First-principles data

Compound & Method & Remark & Result \\
\hline
P4/mmm CoPt(001) on P-3m1 SiTe2(01-11) & r2SCAN+rVV10 & - & work of separation W$_{sep}$ 2.78 J/m²; shortest nearest-neighbour distance across the interface 2.25 angstrom; contact potential difference Φ(CoPt) − Φ(SiTe$_2$) -0.86 eV \\
Ta$_2$N(10-10) on a Lu$_2$O$_3$(100) substrate & r2SCAN+rVV10 & - & shortest nearest-neighbour distance across the interface 1.93 angstrom; dipole potential step across the interface 2.45 eV \\
Si(100)/PdSe$_2$(001) heterojunction & r2SCAN+rVV10 with HSE06 band edges & - & valence band discontinuity ΔE$_v$ (positive if higher in Si) -0.11 eV \\
NiGe contact on Ge(110) & DFT-r2SCAN & - & interfacial energy per unit area (γ$_{int}$) 1.05 J/m² \\
Zn$_3$Al/HfO$_2$ & DFT-r2SCAN & a learned potential made the glass; this method failed a lab check: effective work function on HfO₂ & effective work function of the metal on the dielectric 3.681 eV \\
Pnma YFeO3(100) on Pnma YCrO3(100) & r2SCAN+rVV10 with HSE06 band edges & - & valence band discontinuity ΔE$_v$ (positive if higher in YFeO$_3$) -0.32 eV; conduction band discontinuity ΔE$_c$ (positive if higher in YFeO$_3$) -1.12 eV \\
NbRh$_3$ contact on AlGaN$_2$(000-1) & r2SCAN with HSE06 band edges & this method failed its lab check & n-type SBH 1.84 eV; p-type SBH 2.34 eV \\
Ir(001)/Zr-terminated orthorhombic perovskite-structured SrZrO$_3$(101) stack & r2SCAN+rVV10 & this method failed a lab check: a work of adhesion's change between two substrates & work of separation W$_{sep}$ 1.94 J/m²; W$_{adh}$ (upper limit 2 × metal surface energy) 1.94 J/m²; angle of contact 117 ° \\
KNiF$_3$(100) on a Cu$_2$CdSnS$_4$(001) substrate & r2SCAN+rVV10 & - & work of separation W$_{sep}$ 0.70 J/m²; shortest nearest-neighbour distance across the interface 2.20 angstrom; dipole potential step across the interface 0.66 eV \\
ZnTe(110) on a Ba$_2$CaWO$_6$(112) substrate & r2SCAN+rVV10 & - & work of separation W$_{sep}$ 0.77 J/m²; shortest nearest-neighbour distance across the interface 1.90 angstrom; dipole potential step across the interface 0.89 eV \\
Rh(111) on a Th(111) substrate & r2SCAN+rVV10 & - & work of separation W$_{sep}$ 4.98 J/m²; shortest nearest-neighbour distance across the interface 2.47 angstrom; contact potential difference Φ(Rh) − Φ(Th) 1.61 eV \\
Pt$_3$Sn(111)/shcherbinaite-structured V$_2$O$_5$(001) stack & r2SCAN+rVV10 with HSE06 band edges & - & n-type SBH 0.54 eV \\
Cu$_3$AsS$_4$(010) on a GaS(0001) substrate & r2SCAN+rVV10 & - & work of separation W$_{sep}$ 0.26 J/m²; shortest nearest-neighbour distance across the interface 2.56 angstrom; dipole potential step across the interface 0.62 eV \\
Pm-3n Mo3Ge(100) on Pnma PdSi(101) & r2SCAN+rVV10 & - & work of separation W$_{sep}$ 3.52 J/m²; shortest nearest-neighbour distance across the interface 2.47 angstrom; contact potential difference Φ(Mo$_3$Ge) − Φ(PdSi) -0.84 eV \\
film of Ga$_{0.8}$La$_{0.2}$O$_{0.91}$N$_{0.39}$ on GaN & r2SCAN with hybrid band edges & a learned potential made the glass & valence band offset (barrier for holes) -0.234 eV \\
α-FeSi2 on Si(111), with segregated In & DFT-r2SCAN & - & interfacial energy per unit area (γ$_{int}$) 1.44 J/m² \\